DFT results

crystal  symmetry  system  functional  bulk elastic modulus [GPa]
CsCl-type TiFe  -  at the lattice parameters of TiRe  DFT-LDA  100
cubic ordered Zn0.25Cd0.75Te  P-43m  -  PET-OMAD-S (machine-learned potential)  42